First-principles data

Compound  System  Theory  Remark  Result
Pnma BeAl2O4(010) on Pnma SrCaSi(100)  -  r2SCAN+rVV10 with HSE06 band edges  -  valence band offset (BeAl2O4 relative to SrCaSi) -5.24 eV; conduction band offset (BeAl2O4 relative to SrCaSi) 2.33 eV
P63/mmc Ti3SiC2(0001) on Pmc21 InGaN2(100) [wurtzite (11-20)]  -  r2SCAN+rVV10  this method failed a lab check: work of separation  W_sep 4.30 J/m^2
Se substituting for Ge or Si at the CoSi2(001)/Si0.5Ge0.5(001) interface  at a coverage of 1.62 × 10¹⁴ atoms cm⁻²  HSE06 hybrid DFT  the contact is strongly strained; a lone dopant may differ; an idealized interface; the same calculation in r2SCAN failed its lab check  relative energy (Ge site in bulk-like Si0.5Ge0.5 vs. main interface site) 1.49 eV; energy on the Si site in the third Si0.5Ge0.5 atomic layer relative to the main interface site 1.09 eV; relative energy E_rel at the silicon site in the 1st atomic plane of CoSi2 (main interface site taken as zero) 0.00 eV; relative energy (Si site in bulk-like CoSi2 vs. main interface site) 0.82 eV
largely disordered CaHf on amorphous Al2O3 with 4.5 O/nm² between them  -  r2SCAN with HSE06 band edges  a learned potential made the glass; doubtful  p-type Schottky barrier 5.13 eV
film of cubic Ge(100) on monoclinic As2Te3(100)  -  r2SCAN+rVV10  -  W_sep 0.78 J/m^2; closest atomic contact across the interface 2.34 angstrom; interface dipole 0.26 eV
film of cubic TaC(100) on hexagonal WC(10-10)  -  r2SCAN+rVV10  -  W_sep 2.76 J/m^2; closest atomic contact across the interface 1.54 angstrom; ΔΦ (TaC relative to WC) -1.72 eV
amorphous Zr0.6Al0.4O1.8 on monolayer WS2  -  dielectric-dependent PBE0  a learned potential made the glass; this method failed its lab check  calculated gate dielectric bandgap 6.080 eV
film of orthorhombic TiGe2(010) on cubic SrS(100)  -  r2SCAN+rVV10  -  closest atomic contact across the interface 2.57 angstrom; interface dipole 1.90 eV